Computed values

Q: What does r2SCAN+SOC give for the point defect In_Nb in A15 Nb3Te (1 in 24)?
A: The energy of substitution is 2.34 eV.

Q: What does r2SCAN+D3(BJ)-ATM give for the point defect Au_Pd in GaPdHf4 (space group P4/mcc, #124) (1 in 4)?
A: The energy of substitution is 0.31 eV.

Q: What does HSE06 give for Na substituting for Zr in ZrIr5P (space group P4/mmm) (1 in 4)?
A: The energy of substitution is 6.51 eV.

Q: What does PBEsol give for the point defect Cl_S (site 2 of 2) in In2ZnS2Se2 (space group P1, #1) (1 in 10)?
A: The energy of substitution is 0.62 eV.

Q: What does r2SCAN+rVV10 give for Be substituting for Si in Bi4Si3O12 (space group I-43d) (1 in 6)?
A: The energy of substitution is 5.96 eV.

Task: estimate the r2SCAN+SOC result for Cd substituting for Au (site 1 of 2) in La2Au3Ag (space group Fmmm) (1 in 18) (remark: doubtful: it includes the strain energy of another functional's geometry).
Answer: energy of substitution 0.61 eV

Task: estimate the r²SCAN result for Mo substituting for Ti in β-Ti3Au (space group Pm-3n) (1 in 24).
Answer: energy of substitution 0.28 eV

Q: What does r2SCAN+SOC give for the point defect La_Ti (15-fold site) in Sn3Ti5 (space group P63/mcm, #193) (1 in 20) (remark: doubtful: it includes the strain energy of another functional's geometry)?
A: The energy of substitution is 0.48 eV.

Q: What does LDA give for Cl substituting for Se in Al2TeSe4 (space group I4/m) (1 in 16) (remark: doubtful: it includes the strain energy of another functional's geometry)?
A: The energy of substitution is 0.03 eV.

Q: What does PET-OMat-S+D3(BJ) (machine-learned potential) give for the point defect Cd_In in Al5InP3Sb3 (space group P3m1, #156) (1 in 4)?
A: The energy of substitution is 0.03 eV.

Q: What does PBEsol give for the point defect Ga_Mg in InAgMg2S4 (space group I-42m, #121) (1 in 10)?
A: The energy of substitution is 2.45 eV.

Q: What does r²SCAN give for the point defect Fe_Pd (site 2 of 3) in CuPd4Sr2Ge3 (space group C222, #21) (1 in 12)?
A: The energy of substitution is 1.15 eV.

Task: estimate the r²SCAN result for the point defect S_O (site 2 of 4) in SnTi3O8 (space group P2, #3) (1 in 16).
Answer: energy of substitution 4.60 eV

Task: estimate the PET-OMat-S (machine-learned potential) result for the point defect As_S (site 2 of 3) in Pb4Mg2S3Se3 (space group P1, #1) (1 in 6).
Answer: energy of substitution 1.57 eV

Task: estimate the HSE06 result for the point defect Zr_Ca in infinite-layer CuCaO2 (1 in 8) (remark: doubtful).
Answer: energy of substitution -2.30 eV

Q: What does HSE06 give for the point defect N_O (4-fold site) in PdScLa2O6 (space group C2/m, #12) (1 in 18) (remark: doubtful: the cells may differ in a second way, such as a distortion that only some of them made, so their differences needn't come from the stated change)?
A: The energy of substitution is 3.19 eV.

Q: What does N12 give for the point defect In_W in triclinic cupric tungstate (space group P-1, #2) (1 in 4) (remark: not the ground state; doubtful: it includes the strain energy of another functional's geometry)?
A: The energy of substitution is 6.78 eV.

Q: What does r2SCAN+D3(BJ)-ATM+SOC give for the point defect Ca_K in Bi2CuKS4 (space group P21, #4) (1 in 4) (remark: doubtful: it includes the strain energy of another functional's geometry)?
A: The energy of substitution is -1.17 eV.

Task: estimate the PBEsol result for the point defect Sb_Te (site 3 of 6) in Zn3Cd4SeTe6 (space group R3m, #160) (1 in 18).
Answer: energy of substitution 1.46 eV

Task: estimate the PBEsol result for the point defect Sn_Al in AlCdAgTe3 (space group Cm, #8) (1 in 6).
Answer: energy of substitution 1.09 eV

Task: estimate the PET-OMAD-S (machine-learned potential) result for Pd substituting for Ge (4-fold site) in Al6Ge5 (space group R-3c) (1 in 20).
Answer: energy of substitution -0.25 eV

Task: estimate the PBEsol result for the point defect Cd_Na in body-centered cubic elemental sodium (1 in 32).
Answer: energy of substitution 0.07 eV

Task: estimate the MACE-MPA-0 (machine-learned potential) result for the point defect Sc_Ba in Ruddlesden-Popper dibarium stannate (space group I4/mmm, #139) (1 in 10).
Answer: energy of substitution -0.27 eV

Q: What does LDA give for the point defect Co_Al (site 3 of 3) in Al2Ti (space group Cmmm, #65) (1 in 24) (remark: doubtful: it includes the strain energy of another functional's geometry)?
A: The energy of substitution is 0.40 eV.